DFT results

HSE run on ordered LaIn0.5Ga1.5Al2 in Amm2, -1.6% uniaxial strain along [001] finished: electronic DOS in a window of about ±0.2 eV centered on the Fermi energy = 0.447 states/eV per atom, E(ε) − E(0) = 1.343 meV per atom, axial stress under uniaxial loading (tensile positive) = -1.190 GPa
r²SCAN run on ordered Hf0.25Ti0.75 in Cmcm finished: electron-phonon resistivity at 300 K = 53.8 μΩ cm